Computed values

| Compound | Symmetry | System | Functional | Remark | Theoretical E$_g$ [eV] | lab value |
|---|---|---|---|---|---|---|
| RbNaLiNiO2 | I-4m2 | on the lattice of KNaLiNiO2 | HSE | doubtful: the run may have ended in a false, metastable or unconverged electronic or spin state | 0.00 | - |
| Mg2In2O3Te2 | P-3m1 | - | HSE06+D3(BJ) | - | 0.00 | - |
| GaP | R-3m | +4.5% shear strain between [11-20] and [1-100] | GGA-PBEsol | - | 0.46 | GaP (F-43m): band gap 2.24 eV (p-type) |
| ZrNi$_2$P$_2$ | I4/mmm | - | HSE | - | 0.00 | - |